{"formula": "(101) ordered Hf2Ge0.5Si0.5 surface", "sg": "P4/mcc", "case": "4.1-Å-thick slab", "xc": "PET-OMat-S (machine-learned potential)", "specific surface energy [J m-2]": 1.95}
{"formula": "(110) CoPdV2 surface", "sg": "P4/mmm", "case": "3.7-Å-thick slab", "xc": "hybrid DFT (HSE06)", "remark": "doubtful: it includes the strain energy of another functional's geometry", "specific surface energy [J m-2]": 2.48}
{"formula": "(010) AuBaSbSe3 surface", "sg": "P2_1/m", "case": "8.1-Å-thick slab", "xc": "hybrid DFT (HSE06)", "remark": "doubtful: it includes the strain energy of another functional's geometry", "specific surface energy [J m-2]": 0.01}
{"formula": "Th2Ge", "sg": "I4/mcm", "case": "(101) surface, 9.3 Å film", "xc": "hybrid DFT (HSE06)", "remark": "doubtful: it includes the strain energy of another functional's geometry", "specific surface energy [J m-2]": 1.42}
{"formula": "(100) beta-Cu4Ti surface", "case": "8.9-Å-thick slab", "xc": "hybrid DFT (HSE06)", "remark": "doubtful: it includes the strain energy of another functional's geometry", "specific surface energy [J m-2]": 1.82}
{"formula": "(110) CuPt2Ti surface", "sg": "P4/mmm", "case": "9.1-Å-thick slab", "xc": "hybrid DFT (HSE06)", "remark": "doubtful: it includes the strain energy of another functional's geometry", "specific surface energy [J m-2]": 1.51}
{"formula": "(11-20) Ca2CuMg2 surface", "sg": "R-3m", "case": "5.2-Å-thick slab", "xc": "DFT (r2SCAN)", "specific surface energy [J m-2]": 0.64}
{"formula": "(100) AlCrCu surface", "sg": "P4/nmm", "case": "8.8-Å-thick slab", "xc": "DFT (r2SCAN)", "specific surface energy [J m-2]": 2.49}